Calculated properties

ωB97M-V//r²SCAN+rVV10 predicts that WF$_{6}$ on amorphous Si$_{3}$N$_{4}$ (4.3 F and 4.3 NH per nm²) (coverage 0.86 per nm², reacted: split into WF5 (on N) and F (on Si), 1 W-F bond opened) (remark: not checked against measurements; one small patch, and a learned potential made the glass; the surface is metastable, as it has a lower form; other products may be lower) has a reactive adsorption energy from the gas (negative if exothermic) of -0.96 eV.
r²SCAN+rVV10 predicts that Al(111) with adsorbed XeF$_{2}$ and no other surface species or termination layer (coverage 0.91 per nm², reacted: split into Xe (unbound) and 2 × F (on Al), 2 Xe-F bonds opened) (remark: this method missed its lab check) has a reactive adsorption energy from the gas (negative if exothermic) of -7.21 eV.
ωB97M-V//r²SCAN+rVV10 predicts that Si$_{2}$Cl$_{6}$ on the monoclinic HfO$_{2}$($\bar{1}$11) facet, hydroxylated with 2.3 terminal and 2.3 bridging OH per nm² and carrying 2.3 H$_{2}$O per nm² (coverage 0.76 per nm², reacted: split into Si2Cl4 (on O) and 2 × Cl (on Hf), 2 Si-Cl bonds opened) (remark: not checked against measurements; other products may be lower) has a reactive adsorption energy from the gas (negative if exothermic) of -2.82 eV.
r²SCAN+rVV10 predicts that AlEt3 adsorbed on fluorinated rutile SnO2(110), with 4.7 terminal F and 4.7 bridging F per nm² (coverage 0.78 per nm², reacted: its Al on 2 F, rearranged, and in the adsorbate 1 Al-C bond opened and 1 C-C bond formed) (remark: not checked against measurements; electrons probably enter the slab's conduction band, so it's sensitive to the cell and method; depends on the slab's thickness; counts from the monomer, though the vapour can be largely dimers) has a reactive adsorption energy from the gas (negative if exothermic) of -4.34 eV.
RPBE-D3//r²SCAN+rVV10 predicts that InMe3 adsorbed on chlorinated α-Al2O3(0001), with 5.1 terminal Cl and 5.1 bridging OH per nm² (coverage 0.73 per nm², reacted: split into InC2H6Cl (with Cl from the surface, on Cl) and CH3 (on Al), 1 In-C bond opened) (remark: not checked against measurements; other products may be lower) has a reactive adsorption energy from the gas (negative if exothermic) of -0.73 eV.
rev-vdW-DF2 predicts that Hf(NMe2)4 adsorbed on bare WC(0001), ending in W (coverage 1.14 per nm², reacted: split into HfC8H23N4 (on W) and H (on W), 1 C-H bond opened) (remark: the same calculation in r2SCAN+rVV10 missed its lab check; other products may be lower) has a reactive adsorption energy from the gas (negative if exothermic) of -5.01 eV.
RPBE-D3//r²SCAN+rVV10 gives MoO2Cl2 adsorbed on GaN(0001), with H on three in four of the top Ga atoms (coverage 0.95 per nm², reacted: MoO2HCl2 (with H from the surface, on Ga and H)) (remark: not checked against measurements; the slab has an unscreened polarization field; other products may be lower) a reactive adsorption energy from the gas (negative if exothermic) of -1.35 eV.
rev-vdW-DF2//r²SCAN+rVV10 gives MoF6 adsorbed on bare AlN(10-10) (coverage 1.08 per nm², reacted: split into MoF4 (on Al and N) and 2 × F (on Al), 2 Mo-F bonds opened) (remark: not checked against measurements; other products may be lower) a reactive adsorption energy from the gas (negative if exothermic) of -6.70 eV.
rev-vdW-DF2 predicts that WCl$_{5}$ adsorbate on the Ti-terminated face of bare TiN(111) (coverage 1.08 per nm², reacted: split into W (on Ti) and 5 × Cl (on Ti), 5 W-Cl bonds opened) (remark: the same calculation in r2SCAN+rVV10 missed its lab check; other products may be lower) has a reactive adsorption energy from the gas (negative if exothermic) of -11.36 eV.
r²SCAN+rVV10 gives MoCl5 adsorbed on hydroxylated bixbyite Y2O3(111), with 3.1 bridging OH per nm² (coverage 0.52 per nm², reacted: split into MoOCl4 (with O from the surface, on Y) and Cl (on Y), 1 Mo-Cl bond opened) (remark: not checked against measurements; other products may be lower) a reactive adsorption energy from the gas (negative if exothermic) of -4.49 eV.
rev-vdW-DF2 predicts that InMe3 adsorbed on bare ZrN(100) (coverage 0.73 per nm², reacted: split into InC2H6 (on N and Zr) and CH3 (on Zr), 1 In-C bond opened) (remark: the same calculation in r2SCAN+rVV10 missed its lab check; other products may be lower) has a reactive adsorption energy from the gas (negative if exothermic) of -1.75 eV.
RPBE-D3//r²SCAN+rVV10 gives atomic N adsorbed on InP(100)-(2×2), ending in P dimers with one H each (coverage 0.72 per nm², reacted: NH (with H from the surface, on In and P)) (remark: not checked against measurements; other products may be lower) a reactive adsorption energy from the gas (negative if exothermic) of -4.17 eV.
r²SCAN+rVV10 gives SiH2(NHtBu)2 adsorbed on bare β-Ga2O3(010) (coverage 0.49 per nm², reacted: split into SiC4H11N (on Ga and O) and C4H11N (unbound), 1 Si-H and 1 Si-N bonds opened and 1 N-H bond formed) (remark: not checked against measurements; the surface is metastable, as it has a lower form; other products may be lower) a reactive adsorption energy from the gas (negative if exothermic) of -3.71 eV.
r²SCAN+rVV10 predicts that Me3In on the clean (110) face of RuO$_{2}$ (coverage 0.85 per nm², reacted: split into InC2H6 (on O) and CH3 (on O), 1 In-C bond opened) (remark: this method missed its lab check; the slab's magnetism is unchecked; the slab's magnetism is probably much exaggerated; other products may be lower) has a reactive adsorption energy from the gas (negative if exothermic) of -3.26 eV.